Calculated properties

HISS predicts that a threefold-coordinated Si atom (O_3≡Si•) near the interface of SiO$_2$ on polar 4H-SiC faces (4.6 Å into a-SiO$_2$ from interface 1, SiO$_2$/4H-SiC(0001) (Si face)) (remark: one site in one model; the same calculation in HSE06 missed its lab check) has a position of the +1/0 charge transition level relative to the valence-band maximum of 4H-SiC of 2.41 eV and a position of the 0/-1 charge transition level relative to the valence-band maximum of 4H-SiC of 3.63 eV.